Within DFT (PBEsol), Ba2GaTaO6 (Fm-3m) is found to have a bulk modulus K of 169 GPa.

Within r2SCAN meta-GGA, HfVNi4 (Pmmn) is found to have an enthalpy of formation of -0.3 eV per atom.

C4H12Br4FeP (F-43m) (biaxial ε∥ = -1%, (001) plane) was studied in r2SCAN+D3(BJ), where its largest local magnetic moment (spin contribution) equals 3.858 Bohr magnetons, its strain energy per atom equals 0.170 meV atom⁻¹ and its average of the two in-plane principal stresses (tension taken as positive) equals -0.184 GPa.

Within r2SCAN-L, L12 Pt3Sn (Pm-3m) is found to have a DOS near EF (about ±0.2 eV) of 0.302 states/eV per atom and an average electron speed at the Fermi level of 2.940 10⁵ m/s.

Cs2NiF6 (Fm-3m) was studied in DFT (PBEsol), where its effective mass of electrons equals 4.42 mₑ.

Within TM, BaCaNH (P63mc) (+2.4% uniaxial strain along [0001], other dimensions held) is found to have a strain energy per atom of 2.392 meV atom⁻¹ and an applied uniaxial stress (σ > 0 for tension) of 1.728 GPa.

SnF4 (C2/c) was studied in PET-OMat-S+D3(BJ) (machine-learned potential) (remark: without LO-TO splitting), where its top zone-centre optical mode equals 504 cm⁻¹.

Within rev-vdW-DF2, ScAl3B2N6 (P3m1) (at a pressure of 10 GPa) is found to have a directionally averaged hole effective mass (harmonic mean) of 0.916 mₑ.

Within TM, C4H12Ag2N4O8Pt (P2_1/c) (at a pressure of 0.5 GPa) is found to have a calculated smallest valence-to-conduction band gap at the same k-point of 1.609 eV.

Na2CuSbS4 (Amm2) (-3% biaxial strain in the (001) plane) was studied in r2SCAN meta-GGA, where its average volume per atom equals 25 Å^3/atom.

Mg2TiO4 (Imma) was studied in HSE06 hybrid DFT, where its cell length a equals 5.872 angstrom, its unit-cell parameter b equals 12.04 angstrom, its unit-cell edge length c equals 8.449 angstrom, its mass density equals 3.570 g/cm^3, its mean nearest-neighbour distance equals 1.897 angstrom and its shortest center-to-vertex distance in the Ti coordination polyhedron equals 1.804 angstrom. As measured, Mg2TiO4 (Fd-3m) has a density of 3.52 g/cm³ (293 K).

Within DFT-LDA, Sc2FeCo3 (R-3m) (biaxial ε∥ = +0.8%, (0001) plane) is found to have a magnetic moment per atom of 0.4 Bohr magnetons per atom.

Sc2O3 (R-3) was studied in DFT (PBEsol), where its wavenumber of the lowest-lying optical phonon at the Brillouin zone centre (negative if imaginary) equals 191.9 cm⁻¹, its relative permittivity εr (electronic contribution, averaged over directions) equals 4.587, its directionally averaged long-wavelength refractive index equals 2.142 and its double refraction (ne − no) equals -0.143. Measurements on Sc2O3 (Ia-3) find an electronic permittivity of 4 (square of refractive index) and a refractive index of 1.91.

Within MS2, Li2GeTe3 (Imm2) is found to have an average volume per atom of 30 Å^3/atom.

Within DFT (PBEsol), K3CeAs2S8 (P2_1/c) is found to have an average volume per atom of 27 Å^3/atom.

Within r2SCAN meta-GGA, Mg2Ag3PdAl4 (P1) (+1.6% uniaxial strain along [100]) is found to have an average volume per atom of 17 Å^3/atom.